Calculations on Mg2Ag in Pnma with DFT (PBE) yield a K_0 of 51 GPa.
Calculations on ordered K0.5Na0.5O in I4_122 with DFT (r2SCAN) yield a crystal density of 2.11 g/cm^3 and a cohesive energy E_c of 2.83 eV per atom.
Calculations on PdTeI4 in P2_1/c with hybrid DFT (HSE06) yield a theoretical band gap E_g of 1.08 eV.
With DFT (PBE), we obtain for Tl2SrF4 in Pbam a volume of 22.5 Å³ per atom.
Calculations on V4SeS7 in P63mc with r2SCAN+rVV10 yield a magnetic moment per atom of 0.00 μB per atom.
With DFT (r2SCAN), we obtain for Cs2LiScBr6 in P-3m1 a crystal density of 3.98 g/cm^3, a ΔE vs. competing phases of -15 meV/atom and a cohesive energy E_c of 3.52 eV per atom.
Calculations on LiScHfS3 in P3m1 with hybrid DFT (HSE06) yield a theoretical band gap E_g of 0.00 eV.
With r2SCAN+rVV10, we obtain for Na3Ag3W2O6F6 in R-3 a K_0 of 63 GPa.
With DFT (r2SCAN), we obtain for OsIrB2 in Imm2 a modulus of elasticity in shear of 157.4 GPa and a Young's modulus (Y) of 411 GPa.
Calculations on aluminum metaphosphate in C2/c with DFT (r2SCAN) yield a magnetic moment per atom of 0.00 μB per atom.
Calculations on cesium auride in Cmcm with DFT (PBE) yield a theoretical min. direct gap of 0.36 eV.
Calculations on NaBaTa2O6 in Fm-3m with a learned potential, at 300 K with vibrations, on a structure that the potential relaxed and DFT didn't yield a MLIP atomic volume at 300 K with phonon contributions of 12.99 Å³ per atom.